Simulation summary

bare W(110), reaction Si(OH)(OtBu)3 → Si(OH)(OtBu)2* + OtBu* (Si(OH)(OtBu)3 = tris(tert-butoxy)(hydroxy)silane) at a full inhibitor layer of butanethiol (bound by BuSH → C4H9S* + ½ H2; 6.1 per nm²), 1.48 nm² cell, gas at 10 Pa by transition-state theory on optB88-vdW//r²SCAN+rVV10 (remark: not checked against measurements; a surface atom is drawn up, over an unknown barrier; from a constrained structure, not a true saddle; the final products' energy is unknown; with estimated vibrations) → log10 of the site-normalized net reaction rate in s⁻¹ at 150 °C, with competing channels neglected -148.3, log10 of the site-normalized net reaction rate in s⁻¹ at 250 °C, with competing channels neglected -120.8, log10 of the site-normalized net reaction rate in s⁻¹ at 350 °C, with competing channels neglected -102.1
OH-terminated monoclinic HfO2(-111) (2.3 terminal and 2.3 bridging OH nm⁻²), reaction Ru(EtCp)2 → Ru(EtCp)* + EtCp* (Ru(EtCp)2 = bis(ethylcyclopentadienyl)ruthenium), 1.31 nm² slab cell, gas phase at 10 Pa by transition-state theory on r²SCAN+rVV10 (remark: this method missed its lab check on sticking probabilities; the product can fall back, so it assumes a further step that takes 1 s; with estimated vibrations) → log10 of the site-normalized net reaction rate in s⁻¹ at 150 °C, with competing channels neglected -21.2, log10 of the site-normalized net reaction rate in s⁻¹ at 250 °C, with competing channels neglected -19.9, log10 of the site-normalized net reaction rate in s⁻¹ at 350 °C, with competing channels neglected -19.0, log10 of the site-normalized net reaction rate in s⁻¹ at 450 °C, with competing channels neglected -18.3
Cu (111), bare, reaction Ru(tmm)(CO)3 → Ru(tmm)(CO)2* + CO* (Ru(tmm)(CO)3 = tricarbonyl(trimethylenemethane)ruthenium) at a full inhibitor layer of aniline (bound by aniline → C6H6N* + ½ H2; 5.4 per nm²), less one molecule per cell,, 1.48 nm² slab cell, gas phase at 10 Pa by transition-state theory on rev-vdW-DF2//r²SCAN+rVV10 (remark: not checked against measurements; a surface atom is drawn up, over an unknown barrier; from a constrained structure, not a true saddle; with estimated vibrations) → log10 k_fwd (k_fwd in s⁻¹, adsorbed reactant) at 250 °C -17.5
amorphous SiO2 film surface with an areal OH density of 4.1/nm², bis(hexafluoroacetylacetonato)copper adsorbed on a full inhibitor layer of (dimethylamino)trimethylsilane (bound by SiMe3(NMe2) + H* → SiC3H9* + C2H7N; 2.8 per nm²), less one molecule per cell,, 1.45 nm² slab cell, gas phase at 10 Pa by transition-state theory on rev-vdW-DF2//r²SCAN+rVV10 (remark: not checked against measurements; one patch of a glass that a learned potential made; the slab has a lower form; with estimated vibrations) → base-10 logarithm of the equilibrium fractional coverage of the intact adsorbate at 250 °C, without reactions -7.5
bare Ru(0001), tricarbonyl(trimethylenemethane)ruthenium adsorbed on a full inhibitor layer of phenol (bound by phenol → C6H5O* + ½ H2; 2.5 per nm²), 1.57 nm² cell, gas at 10 Pa by transition-state theory on rev-vdW-DF2//r²SCAN+rVV10 (remark: not checked against measurements; with estimated vibrations) → base-10 logarithm of the equilibrium fractional coverage of the intact adsorbate at 250 °C, without reactions -9.5
clean TiN(100) surface, reaction SiMe2(nOct)(NMe2) → C12H28NSi* + H* (by C-H scission, with the H going to the surface's N; SiMe2(nOct)(NMe2) = (dimethylamino)dimethyl(octyl)silane), 1.78 nm² supercell by r²SCAN+rVV10 (remark: this method missed its lab check on barriers; crowded by its periodic images) → activation barrier from the adsorbed state 1.19 eV, TS energy relative to separated reactants -0.71 eV